Relaxed structures from a DFT study of a Si vacancy near the interface of HfO2/SiO2 on Si0.75Ge0.25(001) strained to Si

They can include metastable forms and reference structures, such as a clean host or a free molecule. Learned potentials proposed many of the starting structures, and made any amorphous part.

A periodic cell (Ge22H4Hf33O130Si99), relaxed in r2SCAN:
288
Lattice="10.8885 0 0 0 10.8885 0 1.0626 -0.3853 38.1647" pbc="T T T"
O 2.742 2.767 0.148
O 8.295 8.158 0.12
O 2.881 8.591 0.055
Si 9.485 9.27 0.191
Si 2.07 7.189 0.343
Si 1.507 1.733 0.402
Si 4.059 3.701 0.352
Si 7.155 7.036 0.383
Si 7.431 1.794 0.536
Si 9.028 3.585 0.471
Si 4.011 9.661 0.599
Si 0.213 8.12 1.515
Si 8.55 0.061 1.609
Si 3.116 5.525 1.621
Ge 8.201 5.401 1.719
Ge 5.57 8.241 1.662
Ge 10.849 2.819 1.753
Si 5.624 2.498 1.9
Ge 2.719 0.301 1.996
Ge 1.526 4.242 2.908
Si 9.759 6.758 2.916
Ge 7.04 9.662 2.94
Si 1.408 9.502 3.033
Si 6.873 4.052 3.132
Si 4.332 6.82 3.126
Si 9.74 1.315 3.186
Si 5.615 0.273 4.139
Ge 2.808 2.465 4.071
Ge 8.355 8.128 4.346
Si 8.34 2.741 4.438
Si 0.186 5.513 4.42
Si 2.886 8.221 4.361
Si 5.598 5.421 4.504
Si 0.144 10.802 4.51
Si 4.174 3.931 5.599
Si 4.291 9.681 5.611
Si 6.952 1.38 5.711
Si 1.554 6.853 5.731
Si 1.512 1.333 5.766
Si 9.723 4.114 5.77
Si 6.977 6.804 5.801
Si 9.656 9.473 5.796
Si 2.94 0.045 7.106
Ge 8.286 -0.022 7.125
Ge 5.561 2.704 7.09
Si 11.062 2.731 7.136
Ge 2.868 5.378 7.051
Si 5.604 8.243 7.068
Si 8.372 5.476 7.152
Ge 11.043 8.127 7.162
Si 4.274 6.795 8.424
Si 4.253 1.363 8.549
Si 9.691 1.356 8.486
Si 1.511 4.086 8.521
Ge 6.951 4.109 8.493
Si 6.941 9.518 8.539
Ge 1.55 9.563 8.499
Si 9.687 6.789 8.585
Si 5.637 0.016 9.91
Si 11.006 -0.006 9.869
Ge 8.311 2.688 9.91
Si 2.915 2.78 9.875
Si 11.06 5.431 9.925
Si 5.591 5.479 9.881
Ge 2.928 8.134 9.888
Si 8.317 8.177 9.917
Si 1.514 1.384 11.104
Si 4.327 9.528 11.248
Si 4.276 4.119 11.313
Si 9.661 4.094 11.254
Si 1.528 6.794 11.293
Si 6.942 6.815 11.254
Si 9.661 9.539 11.317
Si 6.961 1.329 11.366
Ge 2.912 0.077 12.472
Ge 11.021 2.646 12.523
Si 11.06 8.171 12.647
Si 5.624 2.729 12.725
Si 2.944 5.526 12.676
Ge 8.291 5.458 12.664
Ge 5.646 8.175 12.723
Si 8.304 -0.032 12.77
Ge 1.531 4.062 13.86
Si 1.604 9.581 13.857
Si 4.247 1.317 14.03
Si 9.734 1.306 14.047
Si 9.707 6.837 14.043
Si 6.946 4.086 14.142
Si 4.203 6.897 14.169
Ge 7.005 9.51 14.322
Si 2.612 2.492 15.207
Si 10.883 5.204 15.204
Si 0.513 0.166 15.284
Si 8.678 2.955 15.305
Si 3.226 8.762 15.332
Si 5.811 5.747 15.435
Si 5.023 10.413 15.365
Si 8.23 7.821 15.608
O 1.538 1.368 15.718
O 9.781 4.096 15.774
O 7.038 6.739 15.862
H 0.758 5.819 16.311
O 8.159 2.181 16.649
O 3.052 3.284 16.556
O 11.163 10.244 16.698
H 5.259 -0.034 16.77
O 2.451 8.652 16.808
O 5.102 5.403 16.864
O 8.88 8.05 17.107
Si 1.253 9.361 17.669
O 6.474 3.548 18.036
Si 2.587 3.364 18.104
Si 7.854 2.707 18.15
O 1.064 3.965 18.217
O 10.025 5.896 18.158
Si 5.309 4.644 18.269
Si 9.772 7.485 18.351
O 11.201 8.243 18.363
O 9.226 3.452 18.637
O 2.673 1.886 18.729
O 3.821 4.2 18.776
Si 10.5 4.475 18.8
O 1.939 10.257 18.831
O 7.446 1.496 19.116
O 5.939 5.565 19.446
Si 2.056 0.748 19.678
O 8.998 7.733 19.786
O 0.558 1.275 20.05
O 6.664 10.07 20.141
Si 7.528 0.547 20.409
O 10.727 4.714 20.373
O 9.122 0.255 20.602
O 2.921 0.564 21.027
Si 6.39 5.181 20.959
Si 10.386 1.028 21.218
O 7.836 4.525 21.227
Si 9.2 7.985 21.381
Hf 6.003 8.795 21.472
O 5.291 4.149 21.596
O 6.389 6.653 21.665
O 10.375 8.943 21.74
O 7.07 1.217 21.799
O 3.26 5.75 21.828
Hf 9.721 4.458 21.987
O 4.154 8.224 22.048
O 10.031 2.412 22.064
O 9.324 6.573 22.233
O 7.862 8.567 22.212
O 2.859 3.135 22.326
O 1.556 7.688 22.314
Si 3.897 4.357 22.356
O 11.04 0.273 22.498
Si 3.02 7.176 22.535
O 5.397 10.273 22.733
Hf 3.151 1.026 22.94
O 11.297 4.806 23.305
Hf 0.697 9.226 23.284
O 2.588 9.949 23.447
Hf 7.586 6.629 23.492
Hf 6.583 0.848 23.689
O 4.905 1.951 23.74
O 1.596 1.806 23.892
O 3.848 4.591 24.014
O 6.476 5.001 23.985
Hf 10.441 1.534 24.122
O 8.865 4.858 24.109
O 8.414 1.976 24.167
O 3.353 7.198 24.21
O 5.886 7.608 24.203
Hf 1.851 3.82 24.335
Hf 4.445 9.188 24.286
O 11.467 7.82 24.82
Hf 10.436 6.024 24.895
O 8.735 7.443 24.947
O 10.643 10.596 24.896
O 6.229 10.145 25.047
O 3.723 0.329 25.214
Hf 7.51 3.601 25.179
Hf 5.046 5.915 25.152
O 11.008 3.065 25.423
O 1.386 5.473 25.627
O 6.586 1.668 25.702
Hf 4.547 2.192 25.879
O 2.722 3.005 26.063
O 5.593 4.004 26.098
Hf 2.164 7.309 26.173
O 3.722 8.765 26.188
O 6.708 6.264 26.491
O 3.766 6.015 26.676
O 8.613 9.763 26.684
O 9.796 5.988 26.771
Hf 6.83 -0.244 26.911
Hf 8.309 7.578 26.943
O 1.463 0.771 27.012
O 1.288 9.113 27.026
Hf 10.531 10.416 26.952
O 8.002 3.749 27.073
Hf 3.029 10.469 27.06
O 9.932 1.447 27.198
Hf 0.951 2.711 27.326
O 4.696 0.89 27.512
O 6.497 8.817 27.707
Hf 6.52 4.91 28.063
O 1.954 6.899 28.234
O 9.983 7.936 28.183
O 7.273 1.13 28.349
O 10.397 3.908 28.368
Hf 8.885 2.487 28.544
O 2.253 3.789 28.489
O 4.918 3.671 28.635
Hf 3.391 5.47 28.668
O 8.034 6.164 28.718
Hf 9.966 5.848 28.917
O 5.238 6.39 29.012
O 2.779 9.722 29.019
O 10.632 10.327 29.035
Hf 0.845 8.506 29.136
Hf 5.613 1.877 29.382
O 0.938 1.867 29.514
Hf 5.784 8.334 29.54
O 7.311 3.455 29.578
O 5.421 10.493 29.822
O 3.74 1.512 30.064
O 11.081 6.93 30.277
O 9.288 1.864 30.438
Hf 2.368 2.972 30.377
O 7.407 8.227 30.512
O 2.909 5.11 30.554
Hf 10.916 0.483 30.746
Hf 3.609 10.369 30.671
O 9.559 4.65 30.918
O 4.408 8.47 31.022
O 0.943 9.356 31.043
O 5.869 2.488 31.43
Hf 7.949 3.222 31.57
O 1.958 0.863 31.768
O 1.075 3.676 31.842
Si 10.594 4.491 32.141
Si 7.734 8.401 32.086
O 3.529 3.388 32.244
O 7.077 4.907 32.227
Hf 11.186 7.857 32.297
O 9.908 0.075 32.44
O 2.412 7.205 32.411
O 9.191 7.831 32.353
O 7.486 9.941 32.487
Hf 2.536 5.181 32.647
Si 4.85 2.603 32.709
O 7.838 1.688 32.811
O 11.254 5.804 32.803
O 3.231 9.843 32.831
O 6.513 7.58 32.881
Si 8.441 0.227 33.099
O 4.266 1.125 33.075
O 4.737 5.943 33.093
Hf 4.085 7.959 33.079
Si 2.759 0.473 33.156
O 9.769 3.574 33.238
Si 6.386 5.93 33.232
O 5.431 3.317 34.062
O 11.225 8.705 34.088
O 1.932 0.756 34.478
O 2.502 5.239 34.614
O 7.204 5.839 34.639
O 8.32 0.031 34.724
Si 9.982 3.407 34.903
O 3.45 7.69 34.943
O 11.515 2.862 35.237
O 8.789 2.473 35.434
O 9.633 4.887 35.443
O 9.297 7.443 35.387
O 3.49 2.502 35.538
Si 10.787 8.124 35.52
O 6.188 1.468 35.59
Si 1.954 1.919 35.622
Si 5.125 2.718 35.575
Si 8.498 6.052 35.609
Si 2.51 6.521 35.599
Si 7.805 1.199 35.718
O 11.872 6.985 35.904
O 10.822 9.204 36.763
O 5.521 3.587 36.908
O 1.832 1.216 37.076
O 7.843 6.014 37.095
O 3.034 6.06 37.065
O 8.044 0.776 37.249
H 10.631 3.593 37.322
H 5.63 9.981 37.577

A periodic cell (Ge22H4Hf33O130Si99, charge +1, net moment 1 μB), relaxed in r2SCAN:
288
Lattice="10.8885 0 0 0 10.8885 0 1.0626 -0.3853 38.1647" pbc="T T T"
O 2.772 2.79 0.167
O 8.332 8.074 0.213
Si 9.466 9.243 0.229
Si 4.015 3.85 0.253
Si 1.994 7.047 0.287
Si 4.064 9.391 0.262
Si 1.54 1.743 0.365
Si 7.188 6.95 0.45
Si 7.488 1.793 0.489
Si 9.122 3.565 0.507
Ge 2.811 0.049 1.529
Si 0.245 8.121 1.512
Si 5.664 2.754 1.632
Ge 5.577 8.206 1.645
Si 8.498 0.051 1.659
Si 3.052 5.507 1.655
Ge 10.882 2.735 1.844
Ge 8.273 5.331 1.812
Si 4.275 1.357 2.935
Ge 1.532 4.21 2.998
Si 9.798 6.774 2.964
Si 1.519 9.518 2.957
Ge 7.009 9.639 3
Si 4.327 6.817 3.099
Si 6.883 4.005 3.231
Si 9.671 1.272 3.279
Ge 2.929 2.74 4.344
Ge 8.402 8.164 4.345
Si 5.578 0.056 4.393
Si 0.18 5.494 4.446
Si 2.913 8.209 4.365
Si 0.279 -0.04 4.463
Si 5.648 5.498 4.507
Si 8.232 2.62 4.683
Si 4.3 4.085 5.741
Si 1.57 6.848 5.721
Si 9.747 9.542 5.736
Si 1.601 1.378 5.799
Si 9.725 4.087 5.815
Si 7.055 6.837 5.822
Si 4.289 9.552 5.765
Ge 5.822 2.651 6.947
Ge 8.382 0.126 7.051
Si 5.682 8.22 7.148
Si 2.994 0.06 7.15
Si 0.249 2.756 7.165
Ge 2.949 5.482 7.164
Si 8.434 5.501 7.182
Ge 0.204 8.175 7.184
Si 4.405 1.388 8.479
Si 9.764 1.406 8.51
Si 1.584 4.122 8.544
Ge 7.025 4.103 8.49
Si 4.354 6.838 8.527
Ge 1.604 9.592 8.534
Si 7.038 9.608 8.488
Si 9.751 6.825 8.597
Si 3.032 2.809 9.841
Si 11.067 0.014 9.904
Si 5.728 0.054 9.906
Ge 8.393 2.73 9.949
Si 5.658 5.47 9.919
Si 11.131 5.469 9.945
Ge 2.995 8.189 9.949
Si 8.392 8.236 9.906
Si 1.612 1.419 11.087
Si 7.018 6.854 11.247
Si 4.345 4.123 11.34
Si 9.74 4.14 11.28
Si 1.592 6.824 11.318
Si 4.41 9.583 11.265
Si 9.719 9.568 11.342
Si 7.033 1.362 11.38
Ge 2.992 0.123 12.495
Ge 11.111 2.681 12.525
Si 3.007 5.545 12.693
Ge 8.367 5.507 12.683
Ge 5.714 8.204 12.731
Si 11.122 8.197 12.672
Si 8.363 -0.003 12.791
Si 5.694 2.748 12.754
Ge 1.596 4.092 13.883
Si 1.673 9.614 13.855
Si 9.805 1.34 14.045
Si 4.316 1.351 14.07
Si 7.013 4.124 14.148
Si 9.773 6.871 14.076
Si 4.266 6.927 14.172
Ge 7.064 9.537 14.34
Si 2.665 2.517 15.236
Si 10.948 5.23 15.234
Si 0.568 0.185 15.289
Si 8.739 2.983 15.318
Si 3.276 8.784 15.344
Si 5.08 10.432 15.39
Si 5.861 5.769 15.45
Si 8.28 7.849 15.632
O 1.594 1.382 15.722
O 9.846 4.117 15.783
O 7.088 6.765 15.866
H 0.828 5.841 16.338
O 8.194 2.203 16.642
O 3.076 3.313 16.582
O 11.203 10.245 16.682
H 5.327 -0.028 16.796
O 2.487 8.66 16.804
O 5.139 5.418 16.864
O 8.918 8.085 17.123
Si 1.289 9.372 17.673
O 6.477 3.539 18.02
Si 2.6 3.391 18.132
Si 7.869 2.715 18.153
O 1.076 3.988 18.227
O 10.049 5.916 18.152
Si 5.331 4.652 18.273
Si 9.803 7.504 18.371
O 11.236 8.257 18.368
O 9.232 3.477 18.631
O 2.685 1.914 18.752
O 3.839 4.233 18.785
Si 10.509 4.495 18.813
O 1.976 10.282 18.814
O 7.468 1.495 19.108
O 5.975 5.565 19.442
Si 2.067 0.762 19.689
O 9.02 7.744 19.793
O 0.559 1.265 20.043
O 6.66 10.076 20.139
Si 7.527 0.55 20.413
O 10.725 4.733 20.382
O 9.121 0.256 20.608
O 2.926 0.567 21.035
Si 6.391 5.185 20.968
Si 10.388 1.028 21.22
O 7.833 4.523 21.239
Si 9.198 7.992 21.394
Hf 5.995 8.803 21.476
O 5.28 4.158 21.589
O 6.383 6.659 21.666
O 7.061 1.222 21.797
O 3.248 5.754 21.826
O 10.368 8.954 21.752
Hf 9.716 4.462 21.999
O 4.146 8.226 22.043
O 10.031 2.416 22.058
O 9.318 6.578 22.239
O 7.855 8.573 22.213
O 2.851 3.136 22.323
O 1.548 7.694 22.315
Si 3.886 4.361 22.353
O 11.047 0.279 22.499
Si 3.011 7.181 22.535
O 5.391 10.275 22.739
Hf 3.142 1.031 22.951
O 11.29 4.812 23.311
Hf 0.693 9.23 23.292
Hf 7.576 6.634 23.497
O 2.584 9.952 23.452
Hf 6.574 0.851 23.694
O 4.894 1.951 23.747
O 1.588 1.813 23.899
O 3.837 4.594 24.011
O 6.466 5.005 23.985
Hf 10.431 1.537 24.12
O 8.856 4.859 24.11
O 8.404 1.979 24.165
O 3.343 7.203 24.211
O 5.876 7.612 24.204
Hf 1.844 3.826 24.341
Hf 4.435 9.191 24.294
O 11.456 7.823 24.826
Hf 10.423 6.027 24.901
O 10.632 10.601 24.899
O 8.722 7.444 24.953
Hf 5.033 5.919 25.15
O 6.214 10.147 25.054
O 3.708 0.332 25.227
Hf 7.498 3.602 25.18
O 10.991 3.068 25.423
O 1.372 5.474 25.635
O 6.575 1.668 25.707
Hf 4.534 2.192 25.888
O 2.709 3.007 26.066
O 5.58 4.007 26.096
Hf 2.149 7.311 26.177
O 3.708 8.767 26.195
O 6.688 6.267 26.493
O 3.751 6.016 26.675
O 8.599 9.759 26.687
O 9.778 5.985 26.775
Hf 6.817 -0.253 26.919
O 1.448 0.77 27.021
Hf 8.289 7.576 26.95
O 1.271 9.112 27.037
Hf 10.516 10.416 26.954
O 7.984 3.747 27.076
Hf 3.013 10.467 27.072
O 9.914 1.446 27.203
Hf 0.925 2.708 27.32
O 4.68 0.886 27.523
O 6.488 8.813 27.729
Hf 6.495 4.906 28.057
O 1.929 6.891 28.238
O 9.962 7.93 28.192
O 7.252 1.122 28.358
O 10.377 3.903 28.374
Hf 8.862 2.485 28.548
O 2.226 3.777 28.489
O 4.89 3.657 28.62
Hf 3.365 5.459 28.657
O 8.011 6.158 28.716
Hf 9.942 5.845 28.918
O 5.208 6.38 29.015
O 2.76 9.706 29.036
O 10.608 10.322 29.041
Hf 0.821 8.501 29.145
Hf 5.581 1.867 29.37
O 0.906 1.855 29.523
O 7.279 3.454 29.576
Hf 5.748 8.319 29.555
O 5.39 10.473 29.834
O 3.712 1.495 30.073
O 11.05 6.928 30.29
O 9.256 1.865 30.447
Hf 2.339 2.957 30.367
O 2.889 5.102 30.549
O 7.357 8.18 30.544
Hf 3.587 10.35 30.691
Hf 10.88 0.477 30.752
O 9.512 4.65 30.913
O 4.389 8.458 31.067
O 0.906 9.35 31.057
O 5.832 2.489 31.416
Hf 7.906 3.227 31.563
O 1.924 0.845 31.783
O 1.035 3.681 31.822
Si 10.554 4.491 32.127
Si 7.687 8.388 32.11
O 3.481 3.37 32.244
O 7.06 4.907 32.271
Hf 11.139 7.856 32.304
O 9.862 0.071 32.447
O 2.369 7.201 32.431
O 9.149 7.832 32.383
O 7.436 9.937 32.478
Hf 2.49 5.173 32.617
Si 4.809 2.587 32.686
O 7.791 1.693 32.811
O 11.208 5.802 32.796
O 6.483 7.574 32.938
O 3.191 9.824 32.881
Si 8.388 0.227 33.085
O 4.235 1.11 33.076
O 4.701 5.929 33.117
Hf 4.032 7.938 33.124
Si 2.724 0.461 33.168
O 9.741 3.57 33.233
Si 6.35 5.922 33.271
O 5.408 3.304 34.03
O 11.168 8.691 34.116
O 1.903 0.761 34.495
O 2.405 5.166 34.587
O 8.243 0.037 34.714
O 7.145 5.823 34.702
Si 9.952 3.414 34.886
O 3.387 7.586 34.991
O 11.478 2.871 35.244
O 8.77 2.48 35.444
O 9.605 4.886 35.447
O 9.226 7.442 35.446
O 3.461 2.513 35.534
Si 5.087 2.767 35.546
Si 10.729 8.105 35.54
Si 1.923 1.947 35.607
Si 8.457 6.031 35.643
Si 2.412 6.42 35.599
Si 7.782 1.212 35.716
O 6.17 1.54 35.685
O 11.797 6.951 35.921
O 5.416 3.746 36.82
O 10.773 9.177 36.804
O 1.803 1.278 37.088
O 2.833 5.838 37.072
O 8.096 0.741 37.229
O 7.863 5.941 37.163
H 5.777 9.571 37.218
H 10.727 3.656 37.386
O 4.02 7.893 37.98

A periodic cell (Ge22H4Hf33O130Si99, charge +2), relaxed in r2SCAN:
288
Lattice="10.8885 0 0 0 10.8885 0 1.0626 -0.3853 38.1647" pbc="T T T"
O 2.847 2.783 0.18
Si 4.068 3.869 0.246
Si 9.479 9.249 0.239
Si 2.041 7.069 0.276
O 8.379 8.051 0.271
Si 4.121 9.415 0.293
Si 1.596 1.763 0.351
Si 7.504 1.793 0.484
Si 9.127 3.577 0.495
Si 7.197 6.971 0.499
Si 0.283 8.137 1.509
Ge 2.858 0.061 1.568
Si 8.509 0.055 1.675
Si 5.702 2.764 1.657
Si 3.093 5.527 1.65
Ge 10.922 2.771 1.803
Ge 5.625 8.283 1.75
Ge 8.283 5.315 1.854
Si 9.804 6.806 2.95
Si 4.284 1.412 2.965
Ge 1.535 4.255 2.96
Si 1.576 9.496 2.96
Si 4.383 6.798 3.12
Ge 7.002 9.79 3.143
Si 9.798 1.246 3.209
Si 6.956 3.928 3.296
Ge 2.886 2.781 4.333
Si 0.188 5.523 4.439
Si 2.963 8.195 4.373
Ge 8.409 8.194 4.367
Si 5.682 5.441 4.53
Si 0.336 10.811 4.454
Si 5.571 0.31 4.638
Si 8.411 2.494 4.668
Si 4.259 4.079 5.748
Si 1.589 6.856 5.726
Si 9.778 9.549 5.745
Si 1.61 1.37 5.794
Si 9.776 4.071 5.793
Si 7.064 6.827 5.81
Si 4.295 9.575 5.784
Ge 5.619 2.391 6.803
Ge 8.405 0.267 6.894
Si 5.699 8.229 7.148
Si 2.938 0.011 7.179
Si 0.278 2.753 7.174
Si 8.412 5.43 7.157
Ge 2.946 5.486 7.163
Ge 11.066 8.137 7.172
Ge 6.981 3.934 8.344
Si 7.068 9.676 8.403
Si 4.309 1.341 8.523
Si 9.788 1.384 8.484
Si 1.588 4.129 8.547
Si 4.371 6.825 8.512
Ge 1.567 9.53 8.539
Si 9.713 6.783 8.573
Si 5.674 5.377 9.839
Si 5.72 0.035 9.883
Si 11.047 -0.02 9.898
Ge 8.376 2.675 9.911
Si 2.996 2.797 9.864
Si 11.11 5.454 9.936
Ge 2.993 8.156 9.946
Si 8.367 8.244 9.851
Si 1.581 1.389 11.075
Si 9.702 4.119 11.24
Si 7.005 6.814 11.177
Si 4.411 9.552 11.24
Si 4.346 4.103 11.322
Si 1.58 6.8 11.308
Si 9.697 9.536 11.322
Si 7.017 1.334 11.365
Ge 2.981 0.101 12.489
Ge 11.072 2.644 12.519
Si 5.686 2.728 12.743
Si 3.001 5.519 12.676
Ge 8.344 5.487 12.667
Ge 5.702 8.151 12.704
Si 11.105 8.174 12.657
Si 8.341 -0.039 12.776
Ge 1.569 4.072 13.848
Si 1.659 9.586 13.836
Si 9.773 1.306 14.032
Si 4.304 1.332 14.053
Si 6.998 4.104 14.137
Si 9.756 6.846 14.056
Si 4.247 6.902 14.159
Ge 7.043 9.496 14.312
Si 2.642 2.506 15.227
Si 10.934 5.206 15.225
Si 0.553 0.159 15.283
Si 8.72 2.954 15.322
Si 3.258 8.764 15.34
Si 5.069 10.411 15.374
Si 5.843 5.749 15.454
Si 8.271 7.822 15.632
O 1.572 1.365 15.689
O 9.835 4.087 15.755
O 7.079 6.738 15.849
H 0.818 5.817 16.323
O 8.181 2.177 16.642
O 3.043 3.309 16.563
O 11.197 10.221 16.669
H 5.338 -0.053 16.776
O 2.476 8.645 16.795
O 5.114 5.414 16.861
O 8.911 8.07 17.111
Si 1.28 9.355 17.678
O 6.471 3.542 17.979
Si 2.582 3.378 18.127
O 10.036 5.902 18.131
Si 7.853 2.707 18.155
O 1.06 3.979 18.215
Si 5.321 4.642 18.273
Si 9.792 7.487 18.372
O 11.227 8.237 18.355
O 9.222 3.467 18.613
O 2.667 1.894 18.723
O 3.828 4.212 18.769
Si 10.495 4.487 18.813
O 1.966 10.272 18.807
O 7.432 1.502 19.113
O 5.967 5.55 19.437
Si 2.059 0.754 19.689
O 9.01 7.735 19.785
O 11.441 1.259 20.039
O 6.648 10.075 20.137
Si 7.514 0.548 20.416
O 10.712 4.734 20.375
O 9.113 0.264 20.583
O 2.924 0.567 21.027
Si 6.388 5.184 20.97
Si 10.376 1.029 21.215
O 7.83 4.52 21.227
Si 9.193 7.993 21.39
Hf 5.986 8.808 21.486
O 5.276 4.159 21.588
O 6.383 6.662 21.657
O 10.371 8.953 21.73
O 7.061 1.217 21.803
O 3.244 5.755 21.825
O 10.024 2.419 22.048
Hf 9.709 4.463 22.005
O 4.137 8.228 22.03
O 9.311 6.58 22.233
O 7.854 8.578 22.209
O 2.851 3.136 22.32
O 1.541 7.693 22.314
Si 3.883 4.363 22.356
O 11.026 0.278 22.497
Si 3.007 7.183 22.533
O 5.378 10.283 22.744
Hf 3.141 1.034 22.951
O 11.286 4.813 23.308
Hf 0.686 9.23 23.286
O 2.575 9.956 23.447
Hf 7.572 6.643 23.498
Hf 6.57 0.854 23.701
O 4.891 1.957 23.749
O 1.582 1.815 23.891
O 3.833 4.598 24.013
O 6.463 5.014 23.984
Hf 10.426 1.539 24.12
O 8.853 4.863 24.105
O 8.4 1.986 24.165
O 3.34 7.209 24.208
O 5.871 7.621 24.193
Hf 1.839 3.829 24.341
Hf 4.426 9.198 24.298
O 11.452 7.827 24.824
Hf 10.42 6.03 24.902
O 10.631 10.607 24.901
O 8.72 7.449 24.952
Hf 5.028 5.926 25.149
O 6.207 10.152 25.06
O 3.701 0.336 25.224
Hf 7.493 3.608 25.181
O 10.988 3.071 25.423
O 1.369 5.478 25.633
O 6.572 1.675 25.709
Hf 4.53 2.201 25.888
O 2.704 3.012 26.066
O 5.576 4.015 26.095
Hf 2.143 7.317 26.178
O 3.703 8.772 26.197
O 6.684 6.277 26.491
O 3.747 6.023 26.676
O 8.596 9.768 26.687
O 9.777 5.993 26.777
Hf 6.814 -0.246 26.924
Hf 8.287 7.586 26.95
O 1.445 0.779 27.028
O 1.267 9.12 27.038
Hf 10.513 10.425 26.956
O 7.98 3.755 27.078
Hf 3.009 10.475 27.072
O 9.912 1.456 27.209
Hf 0.922 2.717 27.322
O 4.675 0.895 27.523
O 6.491 8.819 27.735
Hf 6.493 4.918 28.057
O 1.918 6.894 28.239
O 9.96 7.938 28.193
O 7.248 1.133 28.361
O 10.373 3.914 28.382
O 2.226 3.783 28.494
Hf 8.859 2.496 28.551
O 4.89 3.667 28.622
Hf 3.361 5.468 28.657
O 8.009 6.167 28.718
Hf 9.941 5.857 28.918
O 5.203 6.389 29.018
O 2.759 9.71 29.035
O 10.606 10.33 29.045
Hf 0.819 8.511 29.146
Hf 5.578 1.878 29.369
O 0.903 1.866 29.532
O 7.278 3.469 29.582
Hf 5.75 8.325 29.559
O 5.385 10.478 29.831
O 3.713 1.506 30.082
O 11.043 6.944 30.3
Hf 2.337 2.966 30.374
O 9.25 1.873 30.453
O 2.885 5.115 30.553
O 7.354 8.183 30.557
Hf 3.583 10.358 30.688
Hf 10.877 0.487 30.752
O 9.512 4.654 30.936
O 4.392 8.469 31.076
O 0.913 9.363 31.061
O 5.839 2.498 31.421
Hf 7.906 3.241 31.565
O 1.928 0.862 31.788
O 1.04 3.694 31.837
Si 10.559 4.504 32.146
Si 7.686 8.403 32.12
O 3.489 3.388 32.251
O 7.071 4.918 32.303
Hf 11.139 7.871 32.303
O 2.373 7.218 32.438
O 9.15 7.853 32.4
O 9.867 0.08 32.455
O 7.435 9.956 32.48
Hf 2.494 5.19 32.616
Si 4.816 2.603 32.688
O 7.805 1.715 32.83
O 11.213 5.82 32.806
O 3.196 9.843 32.889
O 6.489 7.589 32.96
Si 8.393 0.241 33.087
O 4.242 1.131 33.095
O 4.705 5.945 33.135
Hf 4.038 7.957 33.122
Si 2.731 0.481 33.168
O 9.759 3.593 33.271
Si 6.353 5.939 33.293
O 5.424 3.318 34.033
O 11.17 8.691 34.132
O 1.911 0.796 34.497
O 2.403 5.185 34.595
O 8.248 0.042 34.719
O 7.133 5.842 34.739
Si 9.959 3.433 34.915
O 3.386 7.615 35
O 11.489 2.897 35.291
O 8.791 2.48 35.476
Si 5.107 2.785 35.544
O 9.585 4.891 35.506
O 9.226 7.449 35.486
Si 1.942 1.974 35.609
O 3.479 2.547 35.557
Si 2.419 6.443 35.596
Si 10.732 8.108 35.551
Si 7.793 1.216 35.718
O 6.182 1.554 35.702
Si 8.443 6.046 35.681
O 11.806 6.966 35.957
O 5.455 3.767 36.821
O 10.764 9.188 36.821
O 1.852 1.28 37.091
O 2.869 5.866 37.07
O 8.099 0.736 37.238
O 7.844 5.985 37.214
H 5.861 9.584 37.261
H 10.725 3.716 37.393
O 4.094 7.906 38.009
